Simulation summary

Within DFT (PBEsol), cubic Cd<sub>3</sub>Y (space group Fm-3m) is found to have a density of states within about 0.2 eV of the Fermi energy of 0.323 states/eV per atom and a mean Fermi velocity ⟨v<sub>F</sub>⟩ of 8.371 10⁵ m/s.

Experiment gives unstrained TiO2 (rutile, P42/mnm) a density of 4.25 g/cm³ (synthetic). cubic TiO<sub>2</sub> (space group Fd-3m) (uniaxially strained by -2.4% along [001]) was studied in DFT (PBE), where its calculated density equals 1.794 g/cm³, its ⟨d<sub>NN</sub>⟩ equals 1.818 Å, its distance from oxygen to the closest atom in its first coordination shell equals 1.818 Å, its longest O–neighbour distance in the first coordination sphere equals 1.818 Å and its mean transverse normal strain equals 1.040 %.